## monoclinic HfO2, W_Hf–Sn_Hf pair, charge -2, spin 1, about C1 symmetry, nucleus: O with 3 Hf at 2.08 to 2.35 Å and 1 W at 2.21 Å, 2.21 Å from the atom with the most spin
DD-PBE0 on HSE06 geometries results
¹⁷O A_iso: -0.53 MHz
anisotropic part b of the ¹⁷O hyperfine interaction (A∥ = a_iso + 2b): -2.26 MHz
quadrupolar coupling constant χ of oxygen-17: -1.84 MHz
∫(ρ↑ − ρ↓) dV over the atom's Voronoi cell: 0.046 electrons

## α-Al2O3 [R-3c], C on Al's site next to Zn on Al's site, charge +2, spin 1, about C1 symmetry, nucleus: O with 3 Al at 1.79 to 1.88 Å, 2.51 Å from the atom with the most spin
PBEsol on HSE06 geometries results
¹⁷O A_iso: -8.47 MHz
anisotropic part b of the ¹⁷O hyperfine interaction (A∥ = a_iso + 2b): -8.02 MHz
quadrupolar coupling constant χ of oxygen-17: 2.67 MHz
∫(ρ↑ − ρ↓) dV over the atom's Voronoi cell: 0.146 electrons